Compound; System; Theory; Remark; Result
α-cristobalite SiO2 (101) with silanol number α_OH = 4.9 nm⁻² (single silanols); "C atom (in C8H24GeO2SbSi2; bonded to 3 H and Si; one of 6 alike) of the adsorbed product of the step O-Ge(OMe)3* + Sb(SiMe3)3 → O-Ge(OMe)2(Sb(SiMe3)2)* + SiMe3(OMe) (earlier: Ge(OMe)4 binds at O-H and loses OMe as MeOH), at a coverage of 0.61/nm²"; PBEsol ΔSCF on r2SCAN+rVV10 geometries; "its lab check passed, but had no case like this; the product may have lower forms; less sure, as electrons probably drifted into a level that the hole pulls down"; C 1s binding energy (referenced to the vacuum level of the adsorbate-free surface, calibrated to one measured line) 289.72 eV
(001)-oriented anatase TiO2 after surface hydroxylation (4.7 × 10¹⁴ terminal OH groups/cm²); "C atom (in C7H20NSi, which has no bond to the surface; bonded to 3 H and Si; C-Si 1.85 Å; one of 2 alike) of reacted SiMe3(NEt2) (turned into C7H20NSi (with H from the slab, with no bond to the surface)), at a coverage of 0.78/nm²"; HSE06 ΔSCF on r2SCAN+rVV10 geometries; "its lab check passed, but had no case like this; the real surface's full reconstruction is left out; other products may be lower"; C 1s binding energy (referenced to the vacuum level of the adsorbate-free surface, calibrated to one measured line) 290.27 eV
Si0.5Ge0.5(100) slab with one Si-bound OH and one Ge-bound H per dimer, alternating between the two sides of the row; "C atom (in C2H4; bonded to 2 H and C, and to Ge of the surface) of reacted C2H4 (inserted into a surface Ge-Si bond), at a coverage of 0.82/nm²"; PBEsol ΔSCF on r2SCAN+rVV10 geometries; "one random arrangement of the alloy; other products may be lower"; C 1s binding energy (referenced to the vacuum level of the adsorbate-free surface, calibrated to one measured line) 288.60 eV
hydroxylated monoclinic HfO2 (001) facet with 7.6 μ-OH groups per nm²; "C atom (bonded to 3 H and N; one of 8 alike) of intact adsorbed Hf(NMe2)4, at a coverage of 0.95/nm²"; PBEsol ΔSCF on r2SCAN+rVV10 geometries; "its lab check passed, but had no case like this; at best metastable, as a reacted form is lower"; C 1s binding energy (referenced to the vacuum level of the adsorbate-free surface, calibrated to one measured line) 290.33 eV
bare, distorted (100) surface of cubic TaN; "C atom (bonded to 2 H, N and C; one of 4 alike) of intact adsorbed Hf(NEtMe)4, at a coverage of 0.65/nm²"; r2SCAN ΔSCF on r2SCAN+rVV10 geometries; "its lab check passed, but had no case like this; the thin slab distorts; the surface is metastable, as it has a lower form; the slab is probably too thin, so it may be 0.4 eV off; the hole is probably overscreened in this small cell"; C 1s binding energy (referenced to the Fermi level, calibrated to one measured line) 286.62 eV
clean Mo(110); "C atom (bonded to O and Cr; one of 3 alike) of intact adsorbed Cr(CO)6, at a coverage of 0.89/nm²"; PBEsol ΔSCF on r2SCAN+rVV10 geometries; its lab check passed, but had no case like this; C 1s binding energy (referenced to the Fermi level, calibrated to one measured line) 286.16 eV
Si(100)-(2×1) with the dangling bond of every dimer atom saturated by one Cl; "C atom (in C13H17HfO; bonded to 3 H and C; one of 2 alike) of reacted Hf(MeCp)2Me(OMe) (split into C13H17ClHfO (with Cl from the slab, with no bond to the surface) and CH3 (on Si)), at a coverage of 0.42/nm²"; PBEsol ΔSCF on r2SCAN+rVV10 geometries; "its lab check passed, but had no case like this; other products may be lower"; C 1s binding energy (referenced to the vacuum level of the adsorbate-free surface, calibrated to one measured line) 289.88 eV
β-Si3N4(0001) (6.0 NH2/nm², 6.0 NH/nm²); "C atom (in C5H5Ni; bonded to H, 2 C and Ni; one of 2 alike) of the adsorbed product of the step N-H* + NiCp2 → N-Ni(C5H5)* + CpH, at a coverage of 0.67/nm²"; r2SCAN ΔSCF on r2SCAN+rVV10 geometries; "its lab check passed, but had no case like this; the product may have lower forms"; C 1s binding energy (referenced to the vacuum level of the adsorbate-free surface, calibrated to one measured line) 287.43 eV
hydroxylated α-Al2O3(0001), with 15.3 bridging OH per nm²; "C atom (in C2H6AlO; bonded to 3 H and O) of the adsorbed product of the step O-AlMe2* + H2O2 → O-AlMe(OMe)* + H2O (earlier: AlMe3 monomer binds at O-H and loses Me as CH4), coverage 0.73 per nm²"; HSE06 ΔSCF on r2SCAN+rVV10 geometries; "its lab check passed, but had no case like this; the product may have lower forms"; C 1s binding energy (referenced to the vacuum level of the adsorbate-free surface, calibrated to one measured line) 290.49 eV
OH- and H-passivated Ge(100)-2×1 (one of each per dimer, OH lining one side of the row and H the other); "C atom (in C5H2F6O2; bonded to O and 2 C, and to O of the surface) of reacted hexafluoroacetylacetone (enol) (turned into C5H3F6O3 (with OH from the slab, on Ge)), at a coverage of 0.78/nm²"; HSE06 ΔSCF on r2SCAN+rVV10 geometries; "its lab check passed, but had no case like this; other products may be lower"; C 1s binding energy (referenced to the vacuum level of the adsorbate-free surface, calibrated to one measured line) 293.31 eV
clean Cu(111); "C atom (in C11H10Co2O5; bonded to O and Co) of the adsorbed product of the step CCTBA → CO* + C11H10Co2O5* (CCTBA dissociates at its Co-C bond), at a coverage of 1.14/nm²"; PBEsol ΔSCF on r2SCAN+rVV10 geometries; "its lab check passed, but had no case like this; the product may have lower forms"; C 1s binding energy (referenced to the Fermi level, calibrated to one measured line) 286.57 eV